Calculated properties

Task: estimate the r2SCAN+rVV10 result for the (011) surface of K6Bi2O (Amm2).
Answer: surface energy 0.31 J/m2

Q: What does r²SCAN give for the (001) surface of orthorhombic K₂CuVSe₄ (Fddd, orthorhombic)?
A: The surface energy is 0.10 J/m2.

Q: What does r²SCAN give for the (20-21) surface of trigonal V₃OsBe₈ (P3m1, trigonal)?
A: The surface energy is 3.20 J/m2.

Q: What does PBEsol give for the (100) surface of δ-hafnium mononitride?
A: The surface energy is 1.71 J/m2.

Task: estimate the r²SCAN result for the (001) surface of tetragonal ZrPtAu (I4mm, tetragonal).
Answer: surface energy 1.85 J/m2

Task: estimate the r²SCAN result for the (101) surface of TiMoB3 (Cmcm).
Answer: surface energy 2.95 J/m2

Q: What does r2SCAN+rVV10 give for the (111) surface of tetragonal Nb₄O₅ (P4₂/nmc, tetragonal)?
A: The surface energy is 2.18 J/m2.

Q: What does r2SCAN+rVV10 give for the (120) surface of tetragonal PdPtS₂ (P4₂/m, tetragonal)?
A: The surface energy is 1.20 J/m2.

Q: What does r²SCAN give for the (001) surface of K4Sc14S21 (C2/m)?
A: The surface energy is 0.30 J/m2.

Task: estimate the r²SCAN result for the (010) surface of orthorhombic NiPt₆Al₂ (Fmmm, orthorhombic).
Answer: surface energy 1.57 J/m2

Q: What does r²SCAN give for the (221) surface of Gd3ZrO5N (Cmc21)?
A: The surface energy is 1.17 J/m2.

Q: What does r²SCAN give for the (10-1) surface of monoclinic LiTaO₂ (Cm, monoclinic) (remark: perhaps lowered by a distortion)?
A: The surface energy is 1.01 J/m2.

Q: What does r2SCAN+rVV10 give for the (011) surface of Ra3ZnTe4 (Pnma)?
A: The surface energy is 0.47 J/m2.

Q: What does r²SCAN give for the (01-12) surface of rhombohedral MgTi₆Ru₇ (R-3, rhombohedral)?
A: The surface energy is 2.90 J/m2.

Task: estimate the r²SCAN result for the (101) surface of Ta4Ni3IrPt4 (Pm) (no spin).
Answer: surface energy 2.05 J/m2

Task: estimate the PBEsol result for the (100) surface of BaCaPd3PtTl2In2 (Pm).
Answer: surface energy 0.74 J/m2

Task: estimate the r²SCAN result for the (001) surface of ScFe2Sn (I4/mmm).
Answer: surface energy 1.05 J/m2

Task: estimate the r²SCAN result for the (100) surface of monoclinic GaAl₃O₆ (Pc, monoclinic).
Answer: surface energy 1.55 J/m2

Task: estimate the r2SCAN+rVV10 result for the (210) surface of cubic Tb₂CdTe₄ (Fd-3m, cubic).
Answer: surface energy 0.64 J/m2

Q: What does r2SCAN+D4 give for the (20-21) surface of 1T-molybdenum disulphide (remark: perhaps lowered by a distortion)?
A: The surface energy is 0.32 J/m2.

Q: What does r²SCAN give for the (20-21) surface of hexagonal LiThCu₄ (P6₃mc, hexagonal)?
A: The surface energy is 1.41 J/m2.

Q: What does r²SCAN give for the (011) surface of Ba4Mg2Cd2SbAs3F4 (Cmm2)?
A: The surface energy is 0.50 J/m2.

Task: estimate the r²SCAN result for the (100) surface of tetragonal Mg₃Pd₁₃Si₂ (P4/mmm, tetragonal).
Answer: surface energy 1.57 J/m2

Task: estimate the r²SCAN result for the (11-21) surface of trigonal Hf₃TaVSi₃N (P-31m, trigonal).
Answer: surface energy 2.57 J/m2